Simulation summary

Task: estimate the MS-PBEl result for a neutral hafnium monovacancy (site 3 of 3) in Ta₂Hf₃S₂Se₈ (Cm) (simulation box of 30 atoms).
Answer: near-Fermi-level density of states (DOS, window half-width ≈ 0.4 eV) 0.238 states/eV per atom

Q: What does HSE give for substitutional manganese on the lithium site in LiH₂AsOF₆ (Imma) (site fraction 1/4) (remark: doubtful: two programs disagree under PBEsol)?
A: The substitutional energy is 2.1 eV.

Q: What does LDA give for NpI3 (P63/m) (remark: not the ground state)?
A: The largest on-site spin moment is 3.850 Bohr magnetons.

Task: estimate the r²SCAN result for AlKTe₂ (C2/c).
Answer: average distance between K and its 8 nearest neighbours 3.797 Å